Computed values

We ran r2SCAN-D4//ωB97X-D3(BJ) on the gas-phase dissociation Ti(OEt)3 → Ti(OEt)2 + OEt (remark: not checked against measurements; a structure keeps a stray imaginary mode) and found that its BDE at 0 K is 4.55 eV.

We ran r2SCAN-D4//ωB97X-D3(BJ) on GeH<sub>3</sub>Br → GeH<sub>2</sub>Br + H (gas phase) (remark: not checked against measurements) and found that its BDE at 0 K is 3.35 eV.

When MoH<sub>2</sub>F<sub>3</sub> → MoHF<sub>3</sub> + H (gas phase) is calculated with ωB97M-V//ωB97X-D3(BJ) (remark: not checked against measurements), the BDE at 0 K is 1.72 eV.

When Ga(GeH<sub>3</sub>)Cl<sub>2</sub> → Ga(GeH<sub>3</sub>)Cl + Cl (gas phase) is calculated with r2SCAN-D4//ωB97X-D3(BJ) (remark: not checked against measurements), the BDE at 0 K is 4.21 eV.

When TeOF<sub>2</sub> → TeOF + F (gas phase) is calculated with CCSD(T)//ωB97X-D3(BJ) (remark: not checked against measurements), the BDE at 0 K is 4.21 eV.

We ran ωB97M-V//ωB97X-D3(BJ) on VH<sub>3</sub> → VH<sub>2</sub> + H (gas phase) (remark: not checked against measurements) and found that its BDE at 0 K is 2.20 eV.

We ran r2SCAN-D4//ωB97X-D3(BJ) on the gas-phase dissociation GaMe2(NC4H8) → GaMe2 + NC4H8 (ligand: pyrrolidino) (remark: not checked against measurements) and found that its BDE at 0 K is 3.11 eV.

We ran B2GP-PLYP-D3(BJ)//ωB97X-D3(BJ) on SiF<sub>3</sub>I → SiF<sub>3</sub> + I (gas phase) (remark: not checked against measurements) and found that its BDE at 0 K is 3.34 eV.

When the gas-phase dissociation AsPhCl2 → AsPhCl + Cl is calculated with r2SCAN-D4//ωB97X-D3(BJ) (remark: not checked against measurements), the BDE at 0 K is 3.15 eV.

When gas-phase ScCl<sub>3</sub>(CO) fragmentation yielding ScCl<sub>3</sub> and CO is calculated with B2GP-PLYP-D3(BJ)//ωB97X-D3(BJ) (remark: not checked against measurements), the BDE at 0 K is 0.73 eV.

When the gas-phase dissociation TeCl(NHMe) → Te(NHMe) + Cl is calculated with B2GP-PLYP-D3(BJ)//ωB97X-D3(BJ) (remark: not checked against measurements), the BDE at 0 K is 2.70 eV.

When AlO(OH) → Al(OH) + O (gas phase) is calculated with r2SCAN-D4//ωB97X-D3(BJ) (remark: not checked against measurements), the BDE at 0 K is 4.53 eV.

We ran CCSD(T)//ωB97X-D3(BJ) on GeOCl<sub>2</sub> → GeOCl + Cl (gas phase) (remark: not checked against measurements) and found that its BDE at 0 K is 3.38 eV.

When gas-phase Y(SiH<sub>3</sub>)<sub>3</sub> fragmentation yielding Y(SiH<sub>3</sub>)<sub>2</sub> and SiH<sub>3</sub> is calculated with ωB97M-V//ωB97X-D3(BJ) (remark: not checked against measurements), the BDE at 0 K is 2.48 eV.

We ran ωB97M-V//ωB97X-D3(BJ) on the gas-phase dissociation TaCl3I → TaCl3 + I (remark: not checked against measurements; includes a large, rough spin-orbit shift; a ground state's spin is unsure; spin-contaminated) and found that its BDE at 0 K is 2.74 eV.

When the gas-phase dissociation BF3(NHMe2) → BF3 + HNMe2 is calculated with r2SCAN-D4//ωB97X-D3(BJ) (remark: not checked against measurements), the BDE at 0 K is 1.21 eV.